Calculated properties

* Co₃Ni₄Si₁₃As in R3: r²SCAN crystallographic density D_x 5.23 g/cm3, decomposition energy (negative if stable) 46 meV/atom, E_coh per atom 4.95 eV per atom, DOS at E_F 0.14 per eV per atom
* ordered Na₀.₅Li₁.₅CuSn in P3m1: r²SCAN V/N 20 Å³ per atom